| Formula | Space group | Case | Method | Volume [Å³ per atom] |
|---|---|---|---|---|
| SnMoO4F2 | Pmmm | at 6 GPa | DFT (PBE) | 15.0 |